Ag2TeCl6 (P-31m) by PBEsol, on the structure from r2SCAN+rVV10, of the electrons alone, at long wavelengths -> PBEsol refractive index 2.636, optical birefringence from the PBEsol functional 0.130